Relaxed structures from a DFT study of an ordered monolayer of the carboxylic acid C7H5F9O2 (R-COOH → RCOO* + ½ H2, R = 1H,1H,2H,2H-perfluorohexyl) on bare W(110)

They can include metastable forms, forms that only their symmetry keeps from distorting, and reference structures, such as a clean host or a free molecule. Many lattices were held, and may come from another functional. Learned potentials proposed many of the starting structures, and made any amorphous part.

A slab (7 C, 9 F, 4 H, 2 O and 16 W atoms), relaxed in rev-vdW-DF2 with the first 8 atoms held:
38
Lattice="-5.4756 0 0 -0.9126 -5.1624 0 0 0 36" pbc="T T F"
W -5.476 -3.872 1
W -2.738 -3.872 1
W -3.65 -1.291 1
W -0.913 -1.291 1
W -4.563 -2.581 3.235
W -1.825 -2.581 3.235
W -2.738 0 3.235
W 0 0 3.235
W -5.477 -3.866 5.511
W -2.739 -3.877 5.504
W -3.648 -1.305 5.481
W -0.893 -1.282 5.463
W -4.558 -2.579 7.698
W -1.788 -2.546 7.696
W -2.804 -0.039 7.669
W -0.042 -0.049 7.696
O -3.907 -3.869 9.342
O -1.542 -3.955 9.357
C -2.692 -3.192 9.612
H -1.076 -1.132 10.776
H -3.525 -1.768 10.943
C -2.742 -2.544 10.972
C -1.413 -1.948 11.439
H -0.629 -2.722 11.454
H -3.074 -3.32 11.686
F -6.211 -4.983 12.775
C -1.584 -1.396 12.841
F -2.468 -0.326 12.82
F -4.821 -1.902 13.396
C -0.27 -0.899 13.506
F -2.123 -2.359 13.664
F -4.901 -4.125 15.003
C -0.367 -0.49 15.013
F -2.185 -4.64 15.133
F -0.789 -1.562 15.746
F -3.621 -1.011 15.732
C -4.518 -0.004 15.677
F -5.706 -4.767 16.941

A slab (7 C, 9 F, 4 H, 2 O and 16 W atoms), relaxed in rev-vdW-DF2 with the first 8 atoms held:
38
Lattice="-5.4756 0 0 -0.9126 -5.1624 0 0 0 36" pbc="T T F"
W -5.476 -3.872 1
W -2.738 -3.872 1
W -3.65 -1.291 1
W -0.913 -1.291 1
W -4.563 -2.581 3.235
W -1.825 -2.581 3.235
W -2.738 0 3.235
W 0 0 3.235
W -5.476 -3.872 5.5
W -2.738 -3.862 5.497
W -3.638 -1.27 5.474
W -0.924 -1.301 5.495
W -0.081 -0.001 7.638
W -4.488 -2.613 7.657
W -1.814 -2.562 7.728
W -2.753 -0.072 7.732
O -5.829 -2.764 9.342
O -5.15 -5.03 9.358
C -4.8 -3.689 9.58
H -3.197 -4.117 10.913
C -4.069 -3.443 10.875
H -3.693 -2.407 10.864
H -5.871 -3.017 12.03
H -5.323 -4.713 12.144
C -4.982 -3.667 12.09
F -3.746 -2.046 13.311
C -4.247 -3.337 13.372
F -3.161 -4.179 13.537
F -5.815 -4.635 14.591
C -5.142 -3.442 14.642
F -0.589 -2.428 14.579
C -4.393 -3.372 16.011
F -3.425 -2.409 15.959
F -3.801 -4.579 16.242
F -0.922 -3.855 17.238
C -5.312 -3.047 17.233
F -5.72 -1.76 17.202
F -4.614 -3.25 18.373

A slab (7 C, 9 F, 4 H, 2 O and 16 W atoms), relaxed in rev-vdW-DF2 with the first 8 atoms held:
38
Lattice="-5.4756 0 0 -0.9126 -5.1624 0 0 0 36" pbc="T T F"
W -5.476 -3.872 1
W -2.738 -3.872 1
W -3.65 -1.291 1
W -0.913 -1.291 1
W -4.563 -2.581 3.235
W -1.825 -2.581 3.235
W -2.738 0 3.235
W 0 0 3.235
W -5.464 -3.881 5.494
W -2.751 -3.865 5.495
W -3.651 -1.292 5.471
W -0.913 -1.291 5.49
W -1.81 -2.577 7.61
W -0.011 -0.004 7.611
W -4.574 -2.574 7.767
W -2.729 -0.011 7.767
O -4.34 -2.78 9.839
O -3.812 -4.963 9.859
C -4.05 -3.861 10.464
C -3.938 -3.798 11.962
H -5.508 -2.283 12.023
H -3.053 -3.171 12.181
H -3.751 -4.803 12.364
C -5.178 -3.158 12.606
H -6.006 -3.883 12.651
C -4.852 -2.699 14.013
F -3.929 -1.663 13.96
F -1.121 -1.108 14.138
F -4.274 -3.726 14.722
F -1.541 -3.194 14.806
C -0.607 -2.192 14.816
C -0.349 -1.775 16.299
F -4.91 -0.76 16.315
F -2.113 -0.166 16.539
F -5.327 -2.848 16.978
C -1.593 -1.277 17.099
F -2.541 -2.237 17.157
F -1.199 -0.982 18.358

A slab (7 C, 9 F, 4 H, 2 O and 16 W atoms), relaxed in rev-vdW-DF2 with the first 8 atoms held:
38
Lattice="5.4756 0 0 -1.8252 5.1624 0 0 0 36" pbc="T T F"
W 0.913 1.291 1
W 3.65 1.291 1
W 0 3.872 1
W 2.738 3.872 1
W 0 0 3.235
W 2.738 0 3.235
W -0.913 2.581 3.235
W 1.825 2.581 3.235
W 0.896 1.307 5.484
W 3.671 1.277 5.487
W -0.017 3.882 5.499
W 2.756 3.863 5.5
W 1.812 2.572 7.599
W 0.91 5.162 7.601
W 5.463 0.009 7.785
W -0.899 2.567 7.789
O 4.301 2.761 9.857
O 3.726 4.932 9.875
C 3.938 3.823 10.475
H 4.085 0.178 11.963
C 3.707 3.706 11.955
H 3.061 2.822 12.095
H -0.811 3.455 12.444
C 3.072 4.945 12.594
H 0.163 0.587 12.725
F 1.444 3.68 13.778
C 2.5 4.57 13.947
F 2.755 1.164 14.056
F 3.458 3.931 14.702
C 3.791 0.608 14.776
F 4.802 1.525 14.87
F 0.408 4.575 16.127
C 3.274 0.293 16.218
F 1.733 2.12 16.42
F 2.461 4.895 16.94
C 2.767 1.514 17.045
F 3.761 2.404 17.246
F 2.338 1.067 18.247

A slab (7 C, 9 F, 4 H, 2 O and 16 W atoms), relaxed in rev-vdW-DF2 with the first 8 atoms held:
38
Lattice="-5.4756 0 0 -0.9126 -5.1624 0 0 0 36" pbc="T T F"
W -5.476 -3.872 1
W -2.738 -3.872 1
W -3.65 -1.291 1
W -0.913 -1.291 1
W -4.563 -2.581 3.235
W -1.825 -2.581 3.235
W -2.738 0 3.235
W 0 0 3.235
W -5.479 -3.863 5.512
W -2.741 -3.874 5.503
W -3.65 -1.303 5.48
W -0.892 -1.283 5.464
W -4.551 -2.582 7.716
W -1.803 -2.539 7.692
W -0.043 -0.052 7.687
W -2.81 -0.033 7.667
O -1.565 -3.953 9.32
O -3.932 -3.895 9.386
C -2.726 -3.207 9.607
H -4.166 -1.032 10.776
H -1.741 -1.866 10.929
C -2.597 -2.56 10.966
C -3.851 -1.837 11.464
H -4.684 -2.549 11.577
H -2.338 -3.365 11.675
F -2.644 -0.17 12.653
C -3.537 -1.221 12.817
F -6.185 -4.773 12.896
F -2.925 -2.152 13.623
F -5.708 -1.667 13.636
C -4.764 -0.677 13.603
F -4.462 -4.385 15.042
C -4.485 -0.219 15.073
F -1.668 -3.744 15.283
F -4.004 -1.275 15.791
C -1.146 -4.838 15.872
F -1.189 -0.624 15.986
F -6.201 -4.498 17.113

A slab (7 C, 9 F, 4 H, 2 O and 20 W atoms), relaxed in rev-vdW-DF2 with the first 10 atoms held:
42
Lattice="-6.3882 2.5812 0 -0.9126 -5.1624 0 0 0 36" pbc="T T F"
W -2.738 -3.872 1
W -6.388 -1.291 1
W -3.65 -1.291 1
W -0.913 -1.291 1
W -4.563 1.291 1
W -4.563 -2.581 3.235
W -1.825 -2.581 3.235
W -5.476 0 3.235
W -2.738 0 3.235
W 0 0 3.235
W -2.737 -3.868 5.509
W -6.384 -1.291 5.502
W -3.666 -1.317 5.467
W -0.906 -1.269 5.484
W -4.569 1.286 5.496
W -7.262 -2.592 7.725
W -1.799 -2.567 7.656
W -4.559 -2.51 7.73
W -5.514 0.033 7.655
W -2.775 0.003 7.656
O -1.412 0.197 9.316
O -3.112 -2.745 9.386
C -3.393 -4.101 9.599
H -4.845 1.957 10.469
H -3.38 -0.361 10.862
C -3.101 0.703 10.927
F -6.081 -0.006 11.316
C -4.291 1.568 11.344
H -2.312 0.778 11.692
H -4.871 -2.724 11.932
C -5.28 0.757 12.158
F -1.157 -5.05 12.281
F -1.963 -1.893 12.688
F -4.642 -0.142 12.995
C -6.195 1.643 13.05
C -1.053 -1.634 13.679
F -5.42 2.148 14.061
F -0.671 -2.815 14.245
F -2.091 0.434 14.342
C -1.789 -0.81 14.787
F -2.937 -1.447 15.109
F -1.029 -0.703 15.896

A slab (7 C, 9 F, 4 H, 2 O and 20 W atoms), relaxed in rev-vdW-DF2 with the first 10 atoms held:
42
Lattice="-6.3882 2.5812 0 -0.9126 -5.1624 0 0 0 36" pbc="T T F"
W -2.738 -3.872 1
W -6.388 -1.291 1
W -3.65 -1.291 1
W -0.913 -1.291 1
W -4.563 1.291 1
W -4.563 -2.581 3.235
W -1.825 -2.581 3.235
W -5.476 0 3.235
W -2.738 0 3.235
W 0 0 3.235
W -2.736 -3.871 5.476
W -6.4 -1.28 5.484
W -3.637 -1.299 5.496
W -0.925 -1.281 5.498
W -4.553 1.279 5.482
W -7.283 -2.569 7.63
W -4.589 -2.599 7.617
W -5.481 -0.002 7.645
W -1.808 -2.594 7.769
W -2.753 0.01 7.761
O -2.106 -2.394 9.84
O -2.634 -0.21 9.844
C -2.466 -1.327 10.447
H -3.819 -1.915 11.924
C -2.829 -1.422 11.901
F -6.297 1.525 12.053
H -1.523 -3.141 12.185
H -2.965 -0.41 12.305
C -1.86 -2.255 12.745
C -0.646 -1.449 13.156
F -5.667 -0.773 13.439
F -4.026 1.424 13.624
H -2.357 -2.601 13.662
F -1.028 -0.287 13.806
C -6.097 0.342 14.117
C -4.842 1.083 14.673
F -3.609 -0.934 15.181
F -6.841 -0.063 15.196
F -6.14 -2.944 15.319
C -3.975 0.267 15.691
F -2.855 0.979 15.96
F -4.646 0.064 16.841

A slab (7 C, 9 F, 4 H, 2 O and 20 W atoms), relaxed in rev-vdW-DF2 with the first 10 atoms held:
42
Lattice="-6.3882 2.5812 0 -0.9126 -5.1624 0 0 0 36" pbc="T T F"
W -2.738 -3.872 1
W -6.388 -1.291 1
W -3.65 -1.291 1
W -0.913 -1.291 1
W -4.563 1.291 1
W -4.563 -2.581 3.235
W -1.825 -2.581 3.235
W -5.476 0 3.235
W -2.738 0 3.235
W 0 0 3.235
W -2.726 -3.882 5.495
W -6.401 -1.283 5.496
W -3.64 -1.302 5.482
W -0.914 -1.292 5.477
W -4.573 1.302 5.482
W -4.557 -2.579 7.647
W -5.448 0.016 7.621
W -2.757 -0.011 7.629
W -1.841 -2.565 7.757
W -6.373 2.569 7.761
O -1.511 -2.754 9.824
O -1.059 -4.954 9.852
C -1.206 -3.829 10.444
F -2.738 -0.827 11.796
C -0.921 -3.763 11.918
H -0.491 -1.637 11.915
H -6.275 -1.545 12.052
H -1.567 -4.486 12.437
F -3.411 -2.836 12.45
C -1.038 -2.369 12.529
C -2.471 -1.849 12.683
H -0.57 -2.387 13.522
F -4.404 0.298 13.552
C -2.725 -1.303 14.125
F -5.074 -1.701 14.265
C -4.135 -0.716 14.429
F -1.799 -0.313 14.365
F -2.495 -2.323 15.011
C -4.343 -0.136 15.867
F -5.619 0.322 15.951
F -3.505 0.893 16.107
F -4.162 -1.084 16.808

A slab (7 C, 9 F, 4 H, 2 O and 24 W atoms), relaxed in rev-vdW-DF2 with the first 12 atoms held:
46
Lattice="5.4756 0 0 -2.7378 7.7436 0 0 0 36" pbc="T T F"
W 0.913 1.291 1
W 3.65 1.291 1
W 0 3.872 1
W 2.738 3.872 1
W -0.913 6.453 1
W 1.825 6.453 1
W 0 0 3.235
W 2.738 0 3.235
W -0.913 2.581 3.235
W 1.825 2.581 3.235
W -1.825 5.162 3.235
W 0.913 5.162 3.235
W 0.909 1.292 5.524
W 3.647 1.289 5.521
W 0.035 3.878 5.455
W 2.762 3.869 5.494
W -0.938 6.441 5.473
W 1.808 6.461 5.491
W 0.913 5.137 7.635
W 3.639 5.187 7.632
W -0.843 2.641 7.71
W 1.875 2.581 7.721
W -0.102 7.651 7.691
W 2.652 7.713 7.723
O 4.803 1.246 9.356
O 2.436 1.25 9.369
C 3.621 1.97 9.591
H 1.916 3.826 10.27
C 3.669 2.712 10.911
H -0.976 3.433 10.85
C 2.352 3.433 11.21
F 0.759 5.807 11.155
F 3.475 5.494 11.549
H 3.913 1.993 11.711
H 1.614 2.752 11.661
C 2.563 4.621 12.12
F 2.231 0.147 12.35
C 1.26 5.431 12.38
F 2.231 7.596 12.63
F 0.363 4.587 12.982
F 3.075 4.225 13.339
C 1.387 6.716 13.254
C 0.06 7.496 13.515
F 3.089 0.862 14.238
F -0.816 6.749 14.212
F 1.897 6.387 14.473

A slab (7 C, 9 F, 4 H, 2 O and 24 W atoms), relaxed in rev-vdW-DF2 with the first 12 atoms held:
46
Lattice="0 7.7436 0 -5.4756 0 0 0 0 36" pbc="T T F"
W -4.563 1.291 1
W -1.825 1.291 1
W -2.738 3.872 1
W 0 3.872 1
W -3.65 6.453 1
W -0.913 6.453 1
W -2.738 0 3.235
W 0 0 3.235
W -3.65 2.581 3.235
W -0.913 2.581 3.235
W -4.563 5.162 3.235
W -1.825 5.162 3.235
W -0.931 6.447 5.444
W -4.559 1.292 5.535
W -1.82 1.287 5.533
W -5.454 3.859 5.495
W -2.713 3.867 5.458
W -3.668 6.466 5.497
W -4.559 5.159 7.599
W -1.823 5.172 7.599
W -3.555 2.648 7.716
W -0.869 2.661 7.732
W -2.768 7.72 7.742
W -0.092 7.685 7.722
O -4.928 2.325 9.341
O -4.138 0.116 9.375
C -5.207 0.977 9.642
H -1.112 6.586 10.35
C -0.374 0.775 10.995
H -1.311 1.355 11.01
C -0.635 7.034 11.245
H -5.164 6.498 11.413
F -2.716 4.929 11.459
H -5.181 1.191 11.77
F -2.748 7.449 12.276
F -0.739 4.522 12.383
C -1.549 6.763 12.414
C -1.899 5.241 12.522
F -3.943 3.004 12.882
F -0.987 7.179 13.602
F -1.964 2.454 13.663
C -3.031 3.264 13.848
C -2.596 4.768 13.832
F -3.717 5.524 14.038
F -1.741 4.938 14.881
F -3.585 2.986 15.047

A slab (7 C, 9 F, 4 H, 2 O and 24 W atoms), relaxed in rev-vdW-DF2 with the first 12 atoms held:
46
Lattice="-8.2133 0 0 -0.9126 -5.1624 0 0 0 36" pbc="T T F"
W -8.213 -3.872 1
W -5.476 -3.872 1
W -2.738 -3.872 1
W -6.388 -1.291 1
W -3.65 -1.291 1
W -0.913 -1.291 1
W -7.301 -2.581 3.235
W -4.563 -2.581 3.235
W -1.825 -2.581 3.235
W -5.476 0 3.235
W -2.738 0 3.235
W 0 0 3.235
W -8.222 -3.855 5.489
W -5.465 -3.888 5.489
W -2.738 -3.871 5.5
W -6.388 -1.291 5.477
W -3.64 -1.304 5.484
W -0.923 -1.278 5.485
W -4.594 -2.562 7.624
W -8.176 -0.019 7.617
W -7.295 -2.578 7.66
W -5.476 -0.001 7.658
W -3.627 -5.137 7.785
W -1.848 -2.605 7.786
O -3.366 -4.815 9.848
O -2.042 -2.969 9.862
C -2.663 -3.925 10.449
F -4.945 -2.641 11.772
C -2.485 -4.074 11.935
H -1.711 -4.852 12.072
H -3.386 -0.106 12.067
H -2.076 -3.14 12.344
F -6.633 -4.64 12.718
C -3.757 -4.52 12.666
F -7.587 -2.178 12.685
C -4.668 -3.34 12.935
H -3.51 -4.974 13.638
C -6.028 -3.752 13.57
F -4.041 -2.449 13.792
C -7.053 -2.612 13.867
F -8.812 -4.182 14.401
F -6.427 -1.569 14.481
F -5.758 -4.392 14.755
C -8.241 -3.02 14.802
F -0.971 -2.044 14.75
F -7.835 -3.153 16.077

A slab (7 C, 9 F, 4 H, 2 O and 24 W atoms), relaxed in rev-vdW-DF2 with the first 12 atoms held:
46
Lattice="0 7.7436 0 -5.4756 0 0 0 0 36" pbc="T T F"
W -4.563 1.291 1
W -1.825 1.291 1
W -2.738 3.872 1
W 0 3.872 1
W -3.65 6.453 1
W -0.913 6.453 1
W -2.738 0 3.235
W 0 0 3.235
W -3.65 2.581 3.235
W -0.913 2.581 3.235
W -4.563 5.162 3.235
W -1.825 5.162 3.235
W -4.545 1.287 5.509
W -1.842 1.299 5.509
W -5.455 3.862 5.49
W -2.73 3.879 5.475
W -3.653 6.448 5.48
W -0.933 6.46 5.486
W -0.919 2.584 7.626
W -4.556 5.151 7.632
W -1.838 5.164 7.638
W -0.034 7.73 7.607
W -3.644 2.599 7.808
W -2.736 7.726 7.809
O -3.042 0.196 9.854
O -3.729 2.328 9.894
C -3.57 1.194 10.466
H -0.53 0.025 11.065
H -4.606 6.676 11.114
C -5.122 7.481 11.661
C -4.151 0.921 11.829
F -0.15 4.751 11.947
F -2.056 5.889 12.026
H -4.65 1.822 12.207
H -3.342 0.638 12.523
C -0.92 5.571 12.733
F -1.543 2.66 12.827
C -0.132 6.897 12.968
F -3.376 3.827 13.122
F -0.967 0.03 13.636
C -2.198 3.489 13.682
F -4.552 6.627 13.814
C -1.336 4.754 13.995
F -0.218 4.317 14.645
F -2.439 2.817 14.827
F -2.057 5.548 14.836

A slab (7 C, 9 F, 4 H, 2 O and 24 W atoms), relaxed in rev-vdW-DF2 with the first 12 atoms held:
46
Lattice="-8.2133 0 0 -0.9126 -5.1624 0 0 0 36" pbc="T T F"
W -8.213 -3.872 1
W -5.476 -3.872 1
W -2.738 -3.872 1
W -6.388 -1.291 1
W -3.65 -1.291 1
W -0.913 -1.291 1
W -7.301 -2.581 3.235
W -4.563 -2.581 3.235
W -1.825 -2.581 3.235
W -5.476 0 3.235
W -2.738 0 3.235
W 0 0 3.235
W -8.219 -3.882 5.494
W -5.476 -3.87 5.504
W -2.739 -3.865 5.492
W -6.4 -1.32 5.471
W -3.638 -1.272 5.486
W -0.911 -1.287 5.498
W -4.521 -2.578 7.648
W -6.435 -5.15 7.653
W -0.941 -5.15 7.656
W -1.827 -2.563 7.659
W -7.267 -2.536 7.743
W -2.737 -0.003 7.737
O -5.1 -4.99 9.355
O -5.804 -2.738 9.391
C -6.127 -4.083 9.61
H -8.389 -2.971 10.319
H -6.323 -0.238 10.838
C -6.829 -4.38 10.918
C -7.93 -3.368 11.247
F -1.41 -5.028 11.277
F -2.397 -2.396 11.288
H -6.073 -4.398 11.719
H -7.539 -2.508 11.812
C -0.832 -4.016 12.033
F -3.786 -4.539 12.365
C -1.953 -3.011 12.434
F -4.816 -1.976 12.425
F -8.565 -4.612 13.184
C -3.196 -3.599 13.169
F -1.391 -2.062 13.247
C -4.311 -2.564 13.538
F -5.32 -3.226 14.156
F -2.799 -4.194 14.329
F -3.849 -1.609 14.367

A slab (7 C, 9 F, 4 H, 2 O and 24 W atoms), relaxed in rev-vdW-DF2 with the first 12 atoms held:
46
Lattice="5.4756 0 0 -2.7378 7.7436 0 0 0 36" pbc="T T F"
W 0.913 1.291 1
W 3.65 1.291 1
W 0 3.872 1
W 2.738 3.872 1
W -0.913 6.453 1
W 1.825 6.453 1
W 0 0 3.235
W 2.738 0 3.235
W -0.913 2.581 3.235
W 1.825 2.581 3.235
W -1.825 5.162 3.235
W 0.913 5.162 3.235
W 0.912 1.286 5.52
W 3.637 1.291 5.503
W 0.025 3.873 5.471
W 2.76 3.858 5.485
W -0.927 6.444 5.462
W 1.803 6.468 5.502
W 0.919 5.15 7.632
W -1.807 5.166 7.61
W -2.711 7.699 7.633
W 1.875 2.589 7.701
W -0.869 2.599 7.783
W -0.03 7.711 7.828
C 3.159 1.733 9.561
H 1.265 2.964 9.631
O 3.041 0.346 9.736
O 4.459 2.181 9.739
C 2.089 2.521 10.315
H 3.334 4.292 10.47
F 0.756 5.05 10.665
H 1.504 1.819 10.932
C 2.67 3.686 11.113
F 2.824 6.609 11.401
C 1.604 4.598 11.676
H 3.282 3.306 11.945
C 2.213 5.854 12.372
F 0.095 6.982 12.439
F 4.721 1.197 12.476
F 0.803 3.939 12.585
F 3.174 5.42 13.248
C 1.223 6.761 13.171
C 4.536 0.417 13.568
F 0.239 0.293 14.217
F 0.88 6.12 14.327
F 3.65 1.037 14.381
